First-principles data

Na8Ti3SnO12 (space group C2, no. 5) was studied in WC (remark: doubtful: it includes the strain energy of another functional's geometry), where its E_mix (ref. Na2TiO3 and Na2SnO3, both C2/c) equals 16.99 meV atom⁻¹.